Computed values

Crystal & Case & Functional & Remark & Result \\
\hline
ring cleavage of surface-bound cyclo[C(CHC)CHCHCHCH] to give the open-chain species CHCHCHCHCCHC* on Ir(111) & - & rev-vdW-DF2 & this method missed its lab check & forward activation barrier from the adsorbed reactant 1.24 eV \\
the reaction CHC* → C2* + H* on Rh(211) & - & optB88-vdW//rev-vdW-DF2 & the same calculation in rev-vdW-DF2 missed its lab check & forward activation barrier from the adsorbed reactant 1.11 eV \\
reaction Ru(hfac)2* → Ru(CF3C(O)CC(CF3)O)(hfac)* + H* on Ru(0001) & hfac: hexafluoroacetylacetonate & r²SCAN+rVV10//rev-vdW-DF2 & the same calculation in rev-vdW-DF2 missed its lab check & forward activation barrier from the adsorbed reactant 1.53 eV \\
surface reaction CH$_2$CHCC_ads → CHCHCC_ads + H_ads on single-crystal Cu(111) & - & rev-vdW-DF2 & this method missed its lab check & forward activation barrier from the adsorbed reactant 1.24 eV \\
reaction Ta(N(CH3)2)2(NH2)* → Ta(N(CH3)2)2(NH)* + H* on N-terminated ε-TaN(10-11) & - & RPBE//rev-vdW-DF2 & - & forward activation barrier from the adsorbed reactant 1.03 eV \\
splitting of chemisorbed AlCl3I into adsorbed AlCl3 and an iodine adatom on Al-terminated Al3Ta(110) & - & r²SCAN+rVV10//rev-vdW-DF2 & the same calculation in rev-vdW-DF2 missed its lab check & forward activation barrier from the adsorbed reactant 0.57 eV \\
the reaction HCl* → Cl* + H* on W(110) & - & rev-vdW-DF2 & this method missed its lab check; the saddle is mainly another motion than the bond's breaking & forward activation barrier from the adsorbed reactant 0.01 eV; saddle-point energy with respect to the gaseous reactant -0.34 eV \\
the reaction CH3CH* → CH3C* + H* on Mo(110) & - & rev-vdW-DF2 & this method missed its lab check & forward activation barrier from the adsorbed reactant 0.19 eV \\
SiClCH2CHCH2* dissociation to SiCH2CHCH2* + Cl* on Ni-terminated δ-Ni2Si(100) (cell axes ordered b < a < c) & - & optB88-vdW//rev-vdW-DF2 & the same calculation in rev-vdW-DF2 missed its lab check & forward activation barrier from the adsorbed reactant 0.35 eV \\
dissociation of adsorbed CH$_2$NH into CH$_2$N* and H* on Si-terminated CoSi$_2$(111) & - & optB88-vdW//rev-vdW-DF2 & the same calculation in rev-vdW-DF2 missed its lab check & forward activation barrier from the adsorbed reactant 1.43 eV; saddle-point energy with respect to the gaseous reactant -0.15 eV \\
the reaction Al(Me-amd)(C2H5)2* → Al(C2H5)2* + Me-amd* on Al-terminated θ-CuAl2(001) & Me-amd: N,N'-dimethylacetamidinate & RPBE//rev-vdW-DF2 & a lower path, on which other bonds change too, may exist; DFT didn't follow the whole path & forward activation barrier from the adsorbed reactant 1.29 eV; saddle-point energy with respect to the gaseous reactant 1.37 eV \\
decomposition of the HCl adsorbate to Cl and H adatoms on silicon-terminated tetragonal MoSi$_2$(112) & - & optB88-vdW//rev-vdW-DF2 & the same calculation in rev-vdW-DF2 missed its lab check & forward activation barrier from the adsorbed reactant 0.25 eV; saddle-point energy with respect to the gaseous reactant -0.05 eV \\
AlH(CH$_2$CHCH$_2$)* dissociation to Al(CH$_2$CHCH$_2$)* + H* on the RhAl(110) surface exposing both Al and Rh & - & RPBE//rev-vdW-DF2 & - & forward activation barrier from the adsorbed reactant 0.04 eV \\
formation of Mo(NH$_2$)* and (CH$_3$)$_3$CNH$_2$* from Mo((CH$_3$)$_3$CNH$_2$)(NH$_2$)* on the Mo/N-terminated (001) facet of β-phase Mo$_2$N & - & RPBE//rev-vdW-DF2 & an earlier saddle may be higher & forward activation barrier from the adsorbed reactant 1.29 eV \\
HI* + * → H* + I* on Si-terminated Mo$_3$Si(110), with * a surface site & - & rev-vdW-DF2 & this method missed its lab check & forward activation barrier from the adsorbed reactant 0.10 eV; saddle-point energy with respect to the gaseous reactant -0.44 eV \\
dissociation of adsorbed SiHBr into SiH* and Br* on Si-terminated NbSi$_2$(10-12) & - & rev-vdW-DF2 & this method missed its lab check; an earlier saddle may be higher & forward activation barrier from the adsorbed reactant 0.42 eV \\
the reaction SiCl2I* → SiClI* + Cl* on Ni/Si-terminated NiSi(111) & - & optB88-vdW//rev-vdW-DF2 & the same calculation in rev-vdW-DF2 missed its lab check & forward activation barrier from the adsorbed reactant 0.19 eV \\
surface reaction C$_2$H$_4$_ads → CH$_2$CH_ads + H_ads on single-crystal Pt(111) & - & r²SCAN+rVV10//rev-vdW-DF2 & the same calculation in rev-vdW-DF2 missed its lab check & forward activation barrier from the adsorbed reactant 0.63 eV; saddle-point energy with respect to the gaseous reactant -1.14 eV \\
reaction AlH(N(CH3)2)2* → Al(N(CH3)2)2* + H* on Al-terminated RuAl(100) & - & rev-vdW-DF2 & this method missed its lab check & forward activation barrier from the adsorbed reactant 1.23 eV; saddle-point energy with respect to the gaseous reactant -2.10 eV \\
reaction AlH2(Cp)* → AlH2* + (Cp)* on Al-terminated Al3Ti(110) & - & RPBE//rev-vdW-DF2 & the saddle is mainly another motion than the bond's breaking & forward activation barrier from the adsorbed reactant 0.77 eV; saddle-point energy with respect to the gaseous reactant -0.56 eV \\
loss of one H atom from adsorbed AlHCl2 to the Ni(111) surface, leaving AlCl2* and H* & - & rev-vdW-DF2 & this method missed its lab check; the saddle is mainly another motion than the bond's breaking & forward activation barrier from the adsorbed reactant 0.17 eV; saddle-point energy with respect to the gaseous reactant -1.56 eV \\
the reaction CH3CH2CH2CH3* → CH3CH2CH2CH2* + H* on N/Ti-terminated TiN(100) & - & r²SCAN+rVV10//rev-vdW-DF2 & the same calculation in rev-vdW-DF2 missed its lab check & forward activation barrier from the adsorbed reactant 1.49 eV; saddle-point energy with respect to the gaseous reactant 0.96 eV \\
reaction C2H4* → 2 CH2* on Si/Ti-terminated C54-TiSi2(131) (axes a < b < c) & - & optB88-vdW//rev-vdW-DF2 & the same calculation in rev-vdW-DF2 missed its lab check & forward activation barrier from the adsorbed reactant 1.38 eV; saddle-point energy with respect to the gaseous reactant 0.07 eV \\